Calculated properties

[HSE06-D3(BJ)//r²SCAN+rVV10 with a ωB97M-V cluster correction] SiO2(101) surface in the α-cristobalite phase with a silanol number of 4.9 OH/nm² (single silanols), etch step (*NH)SiF3 + HF(g) → *NH2 + SiF4(g) (HF breaking the last Si-N back bond), cell area 1.63 nm² (remark: r2SCAN+rVV10 missed its lab check on barriers; the reference surface relaxed to a lower form; the saddle covers only part of the step): E_act (adsorbed reactants → TS) = 0.97 eV, transition state energy ETS referenced to the free reactants = 0.40 eV, activation barrier in the backward direction from an intermediate = 1.14 eV